Simulation summary

We ran scalar-relativistic LDA on an isolated neutral Cr–Ga atom pair (lowest-lying state found, central collision (b = 0), energy in the centre-of-mass frame) (remark: not checked against measurements) and found that its distance of closest approach (at 1 eV) is 1.829 Å, its distance of closest approach (at 3 eV) is 1.701 Å, its distance of closest approach (at 10 eV) is 1.479 Å, its distance of closest approach (at 30 eV) is 1.244 Å, its distance of closest approach (at 100 eV) is 0.983 Å and its distance of closest approach (at 300 eV) is 0.747 Å.
We ran r2SCAN on r2SCAN+rVV10 geometries on an Al atom (bonded to O and 2 C, and to 3 Ru of the surface) of intact adsorbed AlMe2(OiPr) on Ru(0001) (clean surface) (θ = 0.99 nm⁻²) (remark: at best metastable, as a reacted form is lower) and found that its Bader charge of Al (ground state) is 2.29 e, its Bader charge of Al (with the core hole, counting its charge) is 1.95 e and its adsorbate's gain of Bader electrons with the core hole (which overstates the charge transfer) is 1.10.
We ran r²SCAN on a substitutional Br impurity at the O site in ZnInGaO₄ [#160] (site 3a, local environment Ga: 1, Zn: 3, mean bond length at the site 1.98 Å) and found that its distance from the Br atom to its nearest neighbour, Zn (charge +1) is 2.41 Å and its displacement of the Br atom from the lattice site (charge +1) is 0.34 Å.
We ran rev-vdW-DF2//r2SCAN+rVV10 on the reaction O-H* + HfI4 → O-HfI3* + HI at a full inhibitor layer of acetylacetone (enol) (bound by Hacac + OH* → C5H7O2* + H2O; 3.3 per nm²) on a-HfO₂ (6.7 OH/nm²) (surface cell area 1.19 nm²) (remark: not checked against measurements; a surface atom is drawn up, over an unknown barrier; one patch of a glass that a learned potential made) and found that its reaction energy (from the separated reactants to the adsorbed products) is 0.01 eV and its reaction energy (from the separated reactants to the separated products) is 0.38 eV.
When Ga_B at the (111) CTB in BN [#216] (rotation twin, q = 0) is calculated with r²SCAN (remark: not checked against measurements), the segregation energy (on the site nearest the fault plane, negative if bound) is -0.153 eV, the segregation energy (on the lowest site near the fault, negative if bound) is -0.156 eV and the change in the fault energy per 1% of sites (estimated for a dilute random solution) is -4.5 mJ/m².
We ran GGA-PBEsol on the band of the bend of OH bonded to Hf and Si (one mode per cell) at the reacting site before the step O-HfCl3* + H2S → O-HfCl2(SH)* + HCl (earlier: HfCl4 binds at O-H and loses Cl as HCl) on OH-terminated α-cristobalite SiO₂(101) with 4.9 single Si-OH groups per nm² (1.6 nm² surface cell) (remark: not checked against measurements) and found that its infrared intensity (per cell, field normal to the surface) is 78 km/mol.
When the reaction Al* + F* + SiCl4(g) → AlCl* + SiFCl3(g) at a top Al atom (originally bonded to 2 O and 2 F) on amorphous Al₂O₃ surface with an F coverage of 7.2 nm⁻² (1.11 nm² supercell) is calculated with rev-vdW-DF2//r2SCAN+rVV10 (remark: not checked against measurements; one patch of a glass that a learned potential made; the surface is metastable, as it has a lower form), the reaction energy of the ligand's uptake is -0.23 eV.
When Mg at the Σ17 (410) symmetric tilt grain boundary ([001] tilt axis) in fcc Cu (solute at the most compressed Cu site of the GB, 1 atom per 0.79 nm²) is calculated with r²SCAN (remark: this method missed its lab check), the segregation energy from a substitutional site in bulk Cu (negative if bound) is 0.45 eV.
When rutile TiO₂ codoped with 1 Sr_Ti and 2 F_O per 16 f.u. (most stable configuration found, cell and ions fully relaxed, P1 symmetry, ideal rutile axes (a ≤ b)) is calculated with LDA (remark: not checked against measurements; the rutile cell can't hold a distortion that may lower it; the cell is polar, so this may be a frozen ferroelectric's response; undoped rutile TiO2 comes out much too soft; includes local shifts around the defects), the ionic polarization from formal charges is 6.9 μC/cm².
When an O atom (bonded to 1 Si at 1.64 Å and 2 Ga at 1.94 to 2.10 Å; 0.6 Å into the amorphous SiO2 from the interface at the Ga face (0001) of GaN) in a stack of SiO₂/GaN (polar faces) is calculated with PBEsol ΔSCF on HSE06 geometries (remark: atoms' shifts narrowly missed their lab check; one small model of the interface), the core-level O 1s binding-energy shift (relative to the mean line inside the amorphous SiO2) is -0.71 eV, the initial-state part of the O 1s shift (relative to the mean line inside the amorphous SiO2) is 0.58 eV and the final-state (screening) part of the O 1s shift (relative to the mean line inside the amorphous SiO2) is -1.29 eV.
When H2O adsorbed on Al-terminated RuAl(100) is calculated with RPBE//rev-vdW-DF2 (remark: the same calculation in rev-vdW-DF2 missed its lab check), the adsorption energy (negative if bound) is -0.29 eV.
We ran r2SCAN+rVV10 on a freestanding Hf₀.₅Zr₀.₅O₂ membrane with (1̄11) faces and 5 cation layers, derived from the monoclinic P21/c polymorph (Hf planes alternating with Zr planes, HCl coverage: 1 per 44 Å² cell on each face) (remark: not checked against measurements) and found that its mean bond length of Cl bound to 1 cation (at the surface) is 2.59 Å, its mean Bader charge of Cl bound to 1 cation (at the surface) is -0.73 e, its mean bond length of O bound to 3 cations (at the surface) is 2.12 Å, its mean Bader charge of O bound to 3 cations (at the surface) is -1.31 e, its mean bond length of O bound to 4 cations (at the surface) is 2.18 Å and its mean Bader charge of O bound to 4 cations (at the surface) is -1.34 e.
We ran r2SCAN+rVV10 on HCl adsorbate on the clean (110) surface of molybdenum (molecularly adsorbed at 0.89 per nm²) (remark: at best metastable, as a reacted form is lower in r2SCAN+rVV10) and found that its deformation energy of the surface is 0.05 eV, its deformation energy of the adsorbate is 0.00 eV, its interaction energy of the deformed adsorbate and surface is -0.48 eV, its nonlocal dispersion term of the adsorption energy is -0.17 eV, its zero-point energy change on adsorption is 0.03 eV and its highest harmonic wavenumber of the adsorbate is 2758 cm-1.
We ran HSE06-D3(BJ)//r2SCAN+rVV10 on the reaction Zn* + 2 Cl* + Hacac(g) → Zn vacancy + ZnCl(acac)(g) + HCl(g) at a top Zn atom (originally bonded to 4 Cl) on (100) face of ZnCl₂ in the δ phase (1.82 nm² supercell) (remark: r2SCAN+rVV10 missed its lab check on which materials etch) and found that its overall reaction energy per atom removed is 2.75 eV.
When the product-side complex on the gas-phase ligand-exchange pathway from NbI₅ + Al(CH₃)₃ to Nb(CH₃)I₄ + Al(CH₃)₂I (spin multiplicity 1) is calculated with PBE0-D3(BJ)//ωB97X-D3(BJ) (remark: not checked against measurements), the enthalpy at 298 K relative to the separated reactants is -102.4 kJ/mol.
We ran rev-vdW-DF2//r2SCAN+rVV10 on the reaction Si2Cl6 → SiCl3* + SiCl3* (dissociative adsorption; SiCl3 = trichlorosilyl) on bare β-Si3N4(0001) (1.50 nm² cell) (remark: r2SCAN+rVV10 missed its lab check on barriers; other bonds change too) and found that its reverse barrier is 3.16 eV.
We ran transition-state theory on optB88-vdW//r2SCAN+rVV10 (no better than guessing on published processes) on the initial uptake of SiH2I2 with no inhibitor on pristine TiN(100) compared to amorphous Si₃N₄ bearing NH₂ (4.3 nm⁻²) and NH (4.3 nm⁻²) (precursor partial pressure 10 Pa) (remark: r2SCAN+rVV10 missed its lab check on sticking probabilities; first steps on ideal surfaces, not a film's selectivity; one patch of a glass that a learned potential made; the limits are for a further step that takes 1 s or no time; the slab has a lower form; this approach missed its lab check on selectivity; uptake on TiN(100) may be too high) and found that its lower limit of log10 of the uptake rate on TiN(100) over that on Si3N4 (550 °C) is -0.6 and its upper limit of log10 of the uptake rate on TiN(100) over that on Si3N4 (550 °C) is 2.7.
We ran GGA-PBEsol on the N interstitial at the CoSi₂(111)/3C-SiC(111) coincidence interface with both sides Si-terminated (one solute per 1.10 nm² of interface, lattice-matched at 9:13 surface cells with a 13.9° twist, mismatch strain of 1.5% and 1.5% taken up by SiC) (remark: not checked against measurements; an idealized interface, with no sites tried inside the SiC) and found that its segregation energy from an interstitial site in bulk CoSi2 (negative if bound) (most stable site) is -2.13 eV.
We ran scalar-relativistic r2SCAN on an isolated pair of neutral Al and Ga atoms (lowest electronic state found, relative to the separate atoms) (remark: not checked against measurements) and found that its interaction energy (1.8 Å apart) is 1.244 eV, its interaction energy (2 Å apart) is -0.635 eV and its interaction energy (2.2 Å apart) is -1.415 eV.
We ran HSE on a complex of Te at a substitutional site and a F interstitial defect in diamond cubic Si (most favourable atomic arrangement for each defect charge) and found that its relaxation volume (charge 0) is 19.6 Å³.
When an In atom (neighbours O at 2.06, 2.08, 2.08 and 2.17 Å; nearest metal Ga at 3.15 Å; 2.14 Å from the defect) with the most spin in its sphere at an O vacancy (charge +1; the missing O was bonded to 3 In; nearest metals In at 2.1 Å, In at 2.3 Å, In at 2.4 Å, In at 2.8 Å and Ga at 3.7 Å) in amorphous In-Ga oxide (In:Ga = 3:1) is calculated with r²SCAN (remark: not checked against measurements; a learned potential made the glass; it may ionize in a larger cell; this method's Ga and In couplings were 30 to 70% too small in two measured radicals; the isotropic part lacks core polarization; this form is never the stable one in HSE06), the isotropic ¹¹⁵In hyperfine coupling is 1236 MHz, the principal ¹¹⁵In hyperfine value (smallest in size) is 1195 MHz, the principal ¹¹⁵In hyperfine value (middle in size) is 1198 MHz and the principal ¹¹⁵In hyperfine value (largest in size) is 1314 MHz.
When the gas-phase dissociative electron attachment e⁻ + Ge(NMe2)4 → Ge(NMe2)3 + NMe2⁻ is calculated with PBE0-D3(BJ)//ωB97X-D3(BJ) (remark: not checked against measurements), the thermochemical threshold energy at 0 K is 2.50 eV.
When an O atom (bonded to 3 In; 2.94 Å from the defect) at an O vacancy (charge 0; the missing O was bonded to 4 In; nearest metals In at 2.0 Å, In at 2.0 Å, In at 2.4 Å, In at 2.7 Å and In at 4.0 Å) in In₂O₃ in the amorphous phase is calculated with HSE06 on r2SCAN geometries (remark: such values missed their lab check; a learned potential made the glass; it may ionize in a larger cell), the quadrupole coupling C_Q of ¹⁷O is 6.27 MHz.
We ran ωB97X-D3(BJ) on gaseous CuCl(PF3)⁻ (doublet, anion of: chloro(trifluorophosphine)copper) and found that its zero-point energy is 0.250 eV, its lowest harmonic wavenumber is 64 cm-1 and its highest harmonic wavenumber is 800 cm-1.